Within r2SCAN+rVV10, rhombohedral RbAgBr2 (space group R-3m, #166) (no spin) is found to have a volume of 46.5 Å³/atom.
Within r2SCAN, triclinic LiGeSbO5 (space group P-1, #2) is found to have a net moment of 0.00 μB/atom.
orthorhombic LiIrSiO4 (space group Imma, #74) was studied in r2SCAN, where its density equals 6.93 g/cm³, its energy above competing phases equals 153 meV/atom and its cohesive energy equals 5.51 eV/atom.
Within r2SCAN+rVV10, cubic Cs2NpBr6 (space group Fm-3m, #225) is found to have a density of 4.94 g/cm³, an energy above competing phases of -128 meV/atom and a cohesive energy of 3.65 eV/atom.